With r2SCAN+U+rVV10, we obtain for MnAlBr₅ (space group C2/c) a volume per atom of 31 Å³/atom.

Calculations on Ba3(PO4)2 (space group R-3m) with r²SCAN yield a bulk modulus of 80 GPa.